First-principles data

formula	system	method	remark	result
(2×2)-O_hcp/Ru(0001) at θ_O = 0.25	C atom (in C2H5Zn; bonded to 3 H and C) of reacted ZnEt2 (split into C2H5Zn (on Ru) and C2H5 (on Ru)), surface coverage 0.57 nm⁻²	r²SCAN ΔSCF on r²SCAN+rVV10 geometries	its lab check passed, but had no case like this; other products may be lower	core-level C 1s binding energy (from the Fermi level, calibrated to one measured line) 284.00 eV
bare amorphous Al2O3	C atom (bonded to 3 H and N; one of 2 alike) of intact adsorbed SiMe3(NMe2), coverage 0.90 per nm²	HSE06 ΔSCF on r²SCAN+rVV10 geometries	its lab check passed, but had no case like this; one small patch, and a learned potential made the glass; at best metastable, as a reacted form is lower	core-level C 1s binding energy (from the vacuum level of the adsorbate-free surface, calibrated to one measured line) 291.82 eV
pristine (101) facet of anatase TiO2	C atom (bonded to O and 2 C, and to O of the surface) of intact adsorbed hexafluoroacetylacetone (enol), surface coverage 0.86 nm⁻²	r²SCAN ΔSCF on r²SCAN+rVV10 geometries	its lab check passed, but had no case like this; at best metastable, as a reacted form is lower	core-level C 1s binding energy (from the vacuum level of the adsorbate-free surface, calibrated to one measured line) 293.98 eV
buckled-dimer Si0.5Ge0.5(100)p(2×2) surface without adsorbates	C atom (bonded to 3 H and Si; one of 3 alike) of intact adsorbed SiMe3Cl, surface coverage 0.82 nm⁻²	PBEsol ΔSCF on r²SCAN+rVV10 geometries	its lab check passed, but had no case like this; one random arrangement of the alloy; at best metastable, as a reacted form is lower	core-level C 1s binding energy (from the vacuum level of the adsorbate-free surface, calibrated to one measured line) 289.67 eV
pristine copper (100) substrate	C atom (bonded to 3 C and Ru) of intact adsorbed Ru(EtCp)2, surface coverage 0.99 nm⁻²	RPBE ΔSCF on r²SCAN+rVV10 geometries	its lab check passed, but had no case like this; partly dissociated, with a bond stretched by over 18%	core-level C 1s binding energy (from the Fermi level, calibrated to one measured line) 284.87 eV
bare MgO(100)	C atom (bonded to 3 H and C; one of 4 alike) of intact adsorbed SiH2(NEt2)2, coverage 0.57 per nm²	HSE06 ΔSCF on r²SCAN+rVV10 geometries	its lab check passed, but had no case like this	core-level C 1s binding energy (from the vacuum level of the adsorbate-free surface, calibrated to one measured line) 289.49 eV
low-cristobalite SiO2 (101) facet terminated by single silanols at 4.9/nm²	C atom (in a molecule with no bond to the surface; bonded to 3 H and O; one of 3 alike) of intact adsorbed SiMe(OMe)3, surface coverage 0.61 nm⁻²	HSE06 ΔSCF on r²SCAN+rVV10 geometries	its lab check passed, but had no case like this	core-level C 1s binding energy (from the vacuum level of the adsorbate-free surface, calibrated to one measured line) 292.60 eV
bare (010) surface of NiSi (space group Pnma, b < a and b < c)	C atom (bonded to 2 H and 2 C; one of 2 alike) of intact adsorbed BuSH, surface coverage 0.89 nm⁻²	RPBE ΔSCF on r²SCAN+rVV10 geometries	its lab check passed, but had no case like this; the thin slab distorts; the surface is metastable, as it has a lower form; at best metastable, as a reacted form is lower; the hole is probably overscreened in this small cell	core-level C 1s binding energy (from the Fermi level, calibrated to one measured line) 285.11 eV
pristine nickel (111) substrate	C atom (in C2H5S; bonded to 2 H, C and S) of reacted EtSH (split into C2H5S (on Ni) and H (on Ni)), surface coverage 1.20 nm⁻²	PBEsol ΔSCF on r²SCAN+rVV10 geometries	its lab check passed, but had no case like this; other products may be lower	core-level C 1s binding energy (from the Fermi level, calibrated to one measured line) 284.88 eV
clean rutile SnO2(110)	C atom (in C5HF6O2; bonded to H and 2 C) of reacted hexafluoroacetylacetone (enol) (split into C5HF6O2 (on Sn) and H (on O)), surface coverage 0.78 nm⁻²	PBEsol ΔSCF on r²SCAN+rVV10 geometries	its lab check passed, but had no case like this; other products may be lower	core-level C 1s binding energy (from the vacuum level of the adsorbate-free surface, calibrated to one measured line) 290.59 eV
dimerized Si(100) (2×1) with a monolayer of F, one on each dimer atom	C atom (in C2H6N; bonded to 3 H and N; one of 2 alike) of reacted Ta(NMe2)5 (split into C8H24FN4Ta (with F from the slab, with no bond to the surface) and C2H6N (on Si)), surface coverage 0.85 nm⁻²	PBEsol ΔSCF on r²SCAN+rVV10 geometries	its lab check passed, but had no case like this; other products may be lower	core-level C 1s binding energy (from the vacuum level of the adsorbate-free surface, calibrated to one measured line) 291.09 eV
bare cubic TaN(100), distorted	C atom (bonded to H and 2 C, and to Ta of the surface; one of 2 alike) of intact adsorbed thiophene, coverage 0.65 per nm²	r²SCAN ΔSCF on r²SCAN+rVV10 geometries	its lab check passed, but had no case like this; the thin slab distorts; the surface is metastable, as it has a lower form; the slab is probably too thin, so it may be 0.4 eV off	core-level C 1s binding energy (from the Fermi level, calibrated to one measured line) 284.81 eV
bare RuAl (110) substrate	C atom (bonded to 3 H and C) of intact adsorbed EtNH2, surface coverage 1.00 nm⁻²	r²SCAN ΔSCF on r²SCAN+rVV10 geometries	its lab check passed, but had no case like this	core-level C 1s binding energy (from the Fermi level, calibrated to one measured line) 284.91 eV
OH-terminated m-HfO2(-111) (terminal OH: 2.3 nm⁻², bridging OH: 2.3 nm⁻²)	C atom (bonded to 3 H and Hf, and to Hf of the surface) of intact adsorbed HfCp2Me2, surface coverage 0.76 nm⁻²	HSE06 ΔSCF on r²SCAN+rVV10 geometries	its lab check passed, but had no case like this	core-level C 1s binding energy (from the vacuum level of the adsorbate-free surface, calibrated to one measured line) 288.63 eV
pristine tungsten (110) substrate	C atom (bonded to H and 2 C, and to 2 W of the surface; one of 3 alike) of intact adsorbed (benzene)(1,3-cyclohexadiene)ruthenium, surface coverage 0.88 nm⁻²	RPBE ΔSCF on r²SCAN+rVV10 geometries	its lab check passed, but had no case like this; partly dissociated, with a bond stretched by over 18%	core-level C 1s binding energy (from the Fermi level, calibrated to one measured line) 284.34 eV
hydroxylated m-ZrO2(001) at a bridging OH coverage of 7.5 nm⁻²	C atom (in C3H9Si; bonded to 3 H and Si; one of 3 alike) of the adsorbed product of the step O-H* + SiMe3(NMe2) → O-SiMe3* + HNMe2, surface coverage 0.93 nm⁻²	HSE06 ΔSCF on r²SCAN+rVV10 geometries	its lab check passed, but had no case like this; the product may have lower forms	core-level C 1s binding energy (from the vacuum level of the adsorbate-free surface, calibrated to one measured line) 288.98 eV
pristine tantalum (110) substrate	C atom (in C6H18N3Si; bonded to 3 H and N; 5.1 Å above the adsorbate-free surface's top heavy atom; one of 5 alike) of reacted SiH(NMe2)3 (split into C6H18N3Si (on Ta) and H (on Ta)), surface coverage 0.81 nm⁻²	PBEsol ΔSCF on r²SCAN+rVV10 geometries	its lab check passed, but had no case like this; other products may be lower; the hole is probably overscreened in this small cell; a charge-transfer final state, so the main line may lie higher	core-level C 1s binding energy (from the Fermi level, calibrated to one measured line) 286.21 eV
bare β-Si3N4(0001)	C atom (in C6H17N2Si; bonded to 3 H and N; C-N 1.49 Å) of reacted SiMe2(NMe2)2 (split into C6H17N2Si (on N and Si) and H (on N)), coverage 0.67 per nm²	r²SCAN ΔSCF on r²SCAN+rVV10 geometries	its lab check passed, but had no case like this; the surface is metastable, as it has a lower form; other products may be lower	core-level C 1s binding energy (from the vacuum level of the adsorbate-free surface, calibrated to one measured line) 290.67 eV
clean wurtzite ZnO(10-10)	C atom (in C2H5Zn; bonded to 2 H, C and Zn) of the adsorbed product of the step ZnEt2 → ZnEt* + Et*, surface coverage 0.75 nm⁻²	PBEsol ΔSCF on r²SCAN+rVV10 geometries	its lab check passed, but had no case like this; the product may have lower forms	core-level C 1s binding energy (from the vacuum level of the adsorbate-free surface, calibrated to one measured line) 289.36 eV
In2O3(111) (bixbyite, hydroxylated, bridging OH: 3.4 nm⁻²)	C atom (in C8H25HfN4; bonded to 3 H and N; one of 8 alike) of reacted Hf(NMe2)4 (turned into C8H25HfN4 (with H from the slab, on In and O)), surface coverage 0.56 nm⁻²	r²SCAN ΔSCF on r²SCAN+rVV10 geometries	its lab check passed, but had no case like this; other products may be lower	core-level C 1s binding energy (from the vacuum level of the adsorbate-free surface, calibrated to one measured line) 289.81 eV
bare InAs (110) substrate	C atom (in C2H6N; bonded to 3 H and N; one of 2 alike) of the adsorbed product of the step Hf(NMe2)4 → Hf(NMe2)3* + NMe2*, surface coverage 0.64 nm⁻²	r²SCAN ΔSCF on r²SCAN+rVV10 geometries	its lab check passed, but had no case like this; the product may have lower forms	core-level C 1s binding energy (from the vacuum level of the adsorbate-free surface, calibrated to one measured line) 289.40 eV
bare β-Ga2O3(010)	C atom (bonded to 2 H, C and S) of intact adsorbed EtSH, coverage 0.73 per nm²	r²SCAN ΔSCF on r²SCAN+rVV10 geometries	its lab check passed, but had no case like this; the surface is metastable, as it has a lower form; at best metastable, as a reacted form is lower	core-level C 1s binding energy (from the vacuum level of the adsorbate-free surface, calibrated to one measured line) 291.72 eV
bare Cu2O (111) substrate	C atom (bonded to O and 2 C; one of 2 alike) of intact adsorbed acetylacetone (enol), surface coverage 0.81 nm⁻²	PBEsol ΔSCF on r²SCAN+rVV10 geometries	its lab check passed, but had no case like this; another termination may be more stable; the surface is metastable, as it has a lower form; includes a rearrangement of the slab; less sure, as electrons probably drifted into a level that the hole pulls down	core-level C 1s binding energy (from the vacuum level of the adsorbate-free surface, calibrated to one measured line) 291.59 eV
bare Ge(100) in the p(2×2) buckled-dimer reconstruction	C atom (bonded to 3 H and N; one of 8 alike) of intact adsorbed Sn(NMe2)4, surface coverage 0.78 nm⁻²	HSE06 ΔSCF on r²SCAN+rVV10 geometries	its lab check passed, but had no case like this; at best metastable, as a reacted form is lower; less sure, as electrons probably drifted into a level that the hole pulls down	core-level C 1s binding energy (from the vacuum level of the adsorbate-free surface, calibrated to one measured line) 291.12 eV